First-principles data

[r2SCAN+rVV10] Na6Ag4Mg5Si5O20 in I-4: net magnetization = 0.00 Bohr magnetons per atom
[r²SCAN] tetragonal NbZn2Al in No. 123, (112) surface: surface energy = 2.05 J/m^2
[r²SCAN] orthorhombic Nb3Ni2Si in No. 63: net magnetization = 0.00 Bohr magnetons per atom
[r²SCAN] monoclinic SrVSi2O6 in No. 15: crystallographic density D_x = 4.09 g/cc, energy relative to competing phases = 6 meV/atom, cohesive energy = 6.26 eV atom⁻¹
[r²SCAN] Tl4MoO5 in I-4, (301) surface: surface energy = 0.23 J/m^2
[r2SCAN+rVV10] Y2C3Te in C2/m: volume per atom = 22.6 A^3/atom
[GGA-PBEsol] monoclinic RbTh2(AsO4)3 in No. 15: bulk modulus K = 80 GPa
[r²SCAN] orthorhombic CsBa2La4Al3Ti2Ta2O22 in No. 63: elongation of the equilibrium crystal habit = 1.02, flatness of the Wulff construction = 3.65, fraction of the Wulff shape covered by the predominant {hkl} family = 65 %, weighted surface energy of the Wulff shape = 0.65 J/m^2, formation energy of a 5 nm nanoparticle = -3.338 eV atom⁻¹, equilibrium crystal shape (ECS) sphericity Ψ = 0.68
[r²SCAN] Ca2Mg3AgAs4 in P-3m1: formation enthalpy = -0.93 eV atom⁻¹
[r²SCAN] MgZr2N in P63/mmc: formation enthalpy = -0.98 eV atom⁻¹
[r2SCAN+rVV10] MnZn5In11AlSn6Sb24 in P1: bulk modulus K = 48 GPa
[r2SCAN+rVV10] BaLaPdAu in Pmmn: net magnetization = 0.00 Bohr magnetons per atom